DFT results

orthorhombic KZnAlF6 (Pnma) by r2SCAN => electron density-of-states effective mass 0.58 mₑ, Nc at 300 K 1.1e+19 cm^-3, energy offset of the second conduction band from the first 1.17 eV, hole effective mass mh* 5.2 mₑ, hole density-of-states effective mass 12 mₑ, effective DOS Nv (T = 300 K) 1e+21 cm^-3
orthorhombic SrTe2 (Pnma) by r2SCAN+rVV10 => electron density-of-states effective mass 1.1 mₑ, Nc at 300 K 2.8e+19 cm^-3, energy offset of the second conduction band from the first 0.00 eV, hole effective mass mh* 0.45 mₑ, hole density-of-states effective mass 1.3 mₑ, effective DOS Nv (T = 300 K) 3.8e+19 cm^-3